Computed values

## Fe2B2O5 (space group P-1)
r2SCAN+U results
magnetic moment: 0.00 μ_B/atom

## AgSbTeO6 (space group P-31c)
r2SCAN results
magnetic moment: 0.00 μ_B/atom

## Au9Si2O8(NO3) (space group P1)
r2SCAN results
magnetic moment: 0.00 μ_B/atom

## CsK4CuAs2 (space group P63/mmc)
r2SCAN+rVV10 results
magnetic moment: 0.00 μ_B/atom

## VMn2NiP2 (space group Pmc21)
r2SCAN results
magnetic moment: 0.00 μ_B/atom

## AgTaWO6 (space group R3)
r2SCAN+rVV10 results
magnetic moment: 0.00 μ_B/atom

## Hf3ZnC2 (space group P63/mmc)
r2SCAN+rVV10 results
magnetic moment: 0.00 μ_B/atom

## Os3Ge (space group P4/mmm)
r2SCAN results
magnetic moment: 0.00 μ_B/atom

## HfTi2As (space group Cmcm)
r2SCAN results
magnetic moment: 0.00 μ_B/atom

## Pd5InGe (space group P4/mmm)
r2SCAN results
magnetic moment: 0.00 μ_B/atom

## Li8Cd (space group I4/mmm)
r2SCAN results
magnetic moment: 0.00 μ_B/atom

## Y2FeCrO6 (space group P21/c)
r2SCAN+U results
magnetic moment: 0.20 μ_B/atom